Simulation summary

At the DFT-r2SCAN level, K₂BaNpF₈ (space group I4̄m2, #119) shows a magnetisation of 0.17 T.
At the DFT-r2SCAN level, ScZrNi (space group Cm, #8) shows a magnetisation of 0.094 T and a spin polarisation at Fermi level of 11 %.
At the r2SCAN+U level, Rb₂LiPuBr₆ (space group P2₁/c, #14) shows a magnetisation of 0.17 T.
According to r2SCAN+U, Na₄PuMo₄O₁₆ (space group I4₁/a, #88) has a magnetisation of 0.12 T.
According to r2SCAN+U, Mn₂Fe₃V(PO₄)₆ (space group R3, #146) has a magnetisation of 0.13 T.
According to DFT-r2SCAN, SrPu(PO4)2 (space group C2/m) has a magnetisation of 0.27 T.
At the DFT-r2SCAN level, LaPd₂O₄ (space group I4₁/a, #88) shows a magnetisation of 0.060 T and a spin polarisation at Fermi level of -27 %.
At the DFT-r2SCAN level, KZr₂F₈ (space group C2/m, #12) shows a magnetisation of 0.084 T and a spin polarisation at Fermi level of 100 %.
According to DFT-r2SCAN, Ni₃Pd₃S₈ (space group R3̄m, #166) has a magnetisation of 0.031 T and a spin polarisation at Fermi level of 47 %.
According to DFT-r2SCAN, Sc₂CuGe (space group P2₁/m, #11) has a magnetisation of 0.13 T and a spin polarisation at Fermi level of 40 %.
At the DFT-r2SCAN level, Mn6Co5Ir (space group Immm) shows a magnetisation of 1.98 T and a spin polarisation at Fermi level of 82 %.
According to r2SCAN+rVV10, Na₂YUTe₄ (space group P2/m, #10) has a magnetisation of 0.14 T.
According to DFT-r2SCAN, Fe₂Ni₆Ir (space group C2/m, #12) has a magnetisation of 1.25 T and a spin polarisation at Fermi level of -59 %.
According to DFT-r2SCAN, V2CrCoIr2Al2 (space group P-4m2) has a magnetisation of 0.11 T and a spin polarisation at Fermi level of 100 %.
At the DFT-r2SCAN level, Y₂Fe₃Rh (space group P6₃/mmc, #194) shows a magnetisation of 0.77 T and a spin polarisation at Fermi level of -34 %.
At the DFT-r2SCAN level, K₄CuPu₃O₁₂ (space group Im3̄m, #229) shows a magnetisation of 0.13 T and a spin polarisation at Fermi level of -21 %.
According to DFT-r2SCAN, Sc₇Sb (space group Fm3̄m, #225) has a magnetisation of 0.19 T and a spin polarisation at Fermi level of 12 %.
At the DFT-r2SCAN level, Y₅Sc₄ (space group I4/mmm, #139) shows a magnetisation of 0.086 T and a spin polarisation at Fermi level of -14 %.
At the r2SCAN+U level, PuAmO3 (space group Pnma) shows a magnetisation of 1.64 T and a spin polarisation at Fermi level of 100 %.
According to DFT-r2SCAN, Ca₄PdGa (space group C2/c, #15) has a magnetisation of 0.022 T and a spin polarisation at Fermi level of 6 %.
According to DFT-r2SCAN, Fe₂Ni₅Pd₂ (space group C2/m, #12) has a magnetisation of 1.13 T and a spin polarisation at Fermi level of -61 %.
At the r2SCAN+U level, Na3MnF6 (space group P21/c) shows a magnetisation of 0.38 T.
According to r2SCAN+rVV10, La5Bi3 (space group P63/mcm) has a magnetisation of 0.070 T and a spin polarisation at Fermi level of -17 %.
According to r2SCAN+rVV10, C₃₀H₂₄CoN₄O₁₄ (space group P1̄, #2) has a magnetisation of 0.052 T.